Simulation summary

| Crystal | Space group | Method | Remark | Result |
|---|---|---|---|---|
| ZnSr2O2Br2 | C2/m | r²SCAN | - | directional harmonic mean hole mass ⟨1/m_h*⟩⁻¹ 1.819 m0 |
| InAl4CuO8 | R3m | PBEsol | doubtful | directional harmonic mean hole mass ⟨1/m_h*⟩⁻¹ 4.778 m0 |
| Ti2MgSrO6 | Fm-3m | r²SCAN | doubtful | directional harmonic mean hole mass ⟨1/m_h*⟩⁻¹ 1.270 m0 |
| HgAgCuGeS3Te | P1 | r2SCAN+D3(BJ) | doubtful: the gap is so narrow that the bands may be inverted | directional harmonic mean hole mass ⟨1/m_h*⟩⁻¹ 0.217 m0 |
| SbAsSe3 | C2/m | r2SCAN+D3(BJ) | doubtful | directional harmonic mean hole mass ⟨1/m_h*⟩⁻¹ 0.316 m0 |
| Pb2ScNaO6 | R3 | LDA | doubtful | directional harmonic mean hole mass ⟨1/m_h*⟩⁻¹ 3.128 m0 |
| ZnRuK2C6N6 | Fm-3m | LDA | - | directional harmonic mean hole mass ⟨1/m_h*⟩⁻¹ 2.019 m0 |
| TlKO2 | P-3m1 | r²SCAN | - | directional harmonic mean hole mass ⟨1/m_h*⟩⁻¹ 1.177 m0 |
| KAg2PO4 | I-42m | r²SCAN | - | directional harmonic mean hole mass ⟨1/m_h*⟩⁻¹ 1.140 m0 |
| Na2CsSbO4 | I-42m | PBEsol | doubtful | directional harmonic mean hole mass ⟨1/m_h*⟩⁻¹ 1.723 m0 |
| LaPO3 | R3m | r²SCAN | - | directional harmonic mean hole mass ⟨1/m_h*⟩⁻¹ 1.443 m0 |
| Al5As4Sb | R3m | LDA | - | directional harmonic mean hole mass ⟨1/m_h*⟩⁻¹ 0.275 m0 |
| KHBr2 | R-3m | PBEsol | - | directional harmonic mean hole mass ⟨1/m_h*⟩⁻¹ 1.504 m0; Voigt–Reuss–Hill shear modulus 1.55 GPa; VRH Young's modulus 4.42 GPa; C11 11.11 GPa; C12 8.07 GPa |
| PbIn2Br6 | R3 | PBEsol | - | directional harmonic mean hole mass ⟨1/m_h*⟩⁻¹ 2.266 m0; Voigt–Reuss–Hill shear modulus 4.02 GPa; VRH Young's modulus 10.67 GPa; C11 14.65 GPa; C12 8.92 GPa |
| ordered Zn0.25Cd0.75S0.25Se0.5Te0.25 | Amm2 | r²SCAN | - | directional harmonic mean hole mass ⟨1/m_h*⟩⁻¹ 0.226 m0; highest Γ-point phonon frequency of the simulation cell 243.0 cm-1; energy of mixing ΔE_mix (reference states: Cd4SSe2Te and Zn4SSe2Te, both in space group Amm2) 45.16 meV per atom |
| Zn3CdBe3S7 | R3m | r²SCAN | - | directional harmonic mean hole mass ⟨1/m_h*⟩⁻¹ 0.798 m0 |